Calculated properties

When Al on Ga's site next to Mn on Ga's site in wurtzite GaN in P63mc (charge +1, spin 3/2, about C1 symmetry, nucleus: Ga with 4 N at 1.94 to 2.00 Å, 3.2 Å from the atom with the most spin) is calculated with PBEsol on HSE06 geometries (remark: the isotropic part lacks core polarization), the ⁶⁹Ga isotropic hyperfine coupling is 29.7 MHz and the Ga-69 dipolar hyperfine constant A_dip (A∥ = A_iso + 2A_dip) is 1.82 MHz.